DFT results

orthorhombic potassium copper tantalum selenide (KCu2TaSe4) (space group Ama2) was studied in DD-r2SCANH with spin-orbit coupling, where its DD-r2SCANH minimum direct gap minus fundamental gap equals 0.03 eV.
monoclinic barium tantalum nitride (Ba2TaN3) (space group C2/c) was studied in DD-r2SCANH with spin-orbit coupling, where its DD-r2SCANH minimum direct gap minus fundamental gap equals 0.01 eV.